Computed values

| formula | case | functional | remark | result |
|---|---|---|---|---|
| amorphous In-Ga-Zn-O (In:Ga:Zn = 1:4:1) | In atom (bonded to 4 O at 2.04 to 2.14 Å), quenched structure 8, no defects | r²SCAN | such values missed their lab check, which had only other elements; a learned potential made the glass | ¹¹⁵In C_Q -208 MHz; EFG tensor asymmetry 0.85 |
| the reaction Ru(C6H6)(tmm)* → Ru(C6H6)* + tmm* on Ru(0001) precovered with 7.5 NH per nm² | 1.59 nm² cell, tmm: trimethylenemethane | harmonic transition-state theory on optB88-vdW//rev-vdW-DF2 | the same calculation in rev-vdW-DF2 missed its lab check on clean surfaces' barriers; the layer has a lower arrangement that the search missed; the barrier may be too high, as the path starts above the reactants' lowest state; may be too fast, as any rise to the separated fragments isn't counted | log10(k$_1$/s⁻¹), forward step, T = 200 °C -9.8; log10(k$_1$/s⁻¹), forward step, T = 300 °C -6.0; log10(k$_1$/s⁻¹), forward step, T = 400 °C -3.4; log₁₀ of the reaction probability per gas-surface collision at 300 °C, without blocking by the layer -15.9 |
| O transfer to the surface (MoO$_2$Br$_2$* → MoOBr$_2$* + O*) on the Si-terminated Mo$_3$Si(110) slab with a preadsorbed I layer of 5.9 atoms nm⁻² | 1.35 nm² surface supercell | RPBE//rev-vdW-DF2 | the layer rearranges into a higher form than its reference, and a lower one may exist; the reactant is unbound in this method, so this means little | E$_{TS}$ − E$_{IS}$, with the adsorbed reactant as initial state 0.41 eV |
| Li-for-W substitution in amorphous W$_2$C | arithmetic mean over sites | r²SCAN | not checked against measurements; a learned potential made the glass; only 2 sites gave a value; sites were chosen for an easy hop of the host's atom | binding energy with an adjacent tungsten vacancy, positive when binding is favorable -0.54 eV |